Computed values

compound, space group, system, functional, computed VBM–CBM gap [eV], experimental value
Ru2PdNi3GeSi2, Amm2, Amm2 atomic arrangement with 33% mixed pairs, SOGGA, 0.0, -
In2O3, C2/m, "ε_biax = +3% in the (001) plane, all other strains zero", BLYP+D3(BJ), 0.5, In2O3 (Ia-3): optical gap = 3.75 eV (undoped)
NaAgCdSeS, P3m1, uniaxial strain ε = +3% along [1-100], LDA, 0.0, -
thortveitite-type In2Si2O7, -, uniaxial strain ε = +2% along [001], GW (G0W0 from PBEsol), 5.0, -